DFT results

1. In2ZnAg (R-3m), (0001) biaxial strain, ε = +1.2%: LDA (remark: doubtful) Fermi-surface average of vF 9.607 10⁵ m/s